DFT results

HfO2 (Pca21), Mg on Hf's site next to Sc on Hf's site | hybrid DFT (HSE06) (remark: the host may rearrange around Mg_Hf(0)) | binding energy for neutral pair from neutral constituents (positive = bound) 0.98 eV